Ga2Si2O7 (C2/m)
functional: r2SCAN+D3(BJ)
energy of formation: -2.57 eV/atom

HgBeS2 (Cm)
functional: BEEF-vdW
energy of formation: -0.51 eV/atom